- HfN2Y (No. 166): LDA theoretical band-gap energy 0.00 eV
- Br6PdSe2 (No. 2), at p = 1 GPa: TASK theoretical band-gap energy 1.47 eV
- BaSrMgWO6 (F-43m), at 2.5 GPa: HSE06 theoretical band-gap energy 4.38 eV
- karrooite (magnesium dititanate) (No. 63): r2SCAN theoretical band-gap energy 3.26 eV; vs experimental value: band gap 3.4 eV (pseudobrookite)